Calculations on O1 Po1 Sr2 (P4/nmm, #129) with DD-RSH-CAM yield a calculated direct band gap of 3.095 eV.

Calculations on Ba1 Ca1 Li2 P2 (P-3m1, #164) with r²SCAN yield a lowest zone-centre optic mode frequency (negative when imaginary) of 82.88 cm^-1, an average lattice thermal conductivity at 300 K of 1.605 W/(m·K), a κph(300 K) perpendicular to the c axis of 1.901 W/(m·K), a c-axis component of the lattice thermal conductivity tensor at 300 K of 1.014 W/(m·K) and an average κL at 300 K (isotopically pure) of 1.619 W/(m·K).